Computed values

formula & space group & functional & remark & formation energy referenced to the Cmcm phases of SrCuO$_2$ and BaCuO$_2$ [meV/atom] \\
\hline
BaSrCu$_2$O$_4$ & P-1, no. 2 & r2SCAN & doubtful: it includes the strain energy of another functional's geometry & 14.49 \\
Ba$_3$SrCu$_4$O$_8$ & Cm, no. 8 & PBEsol & - & 9.596 \\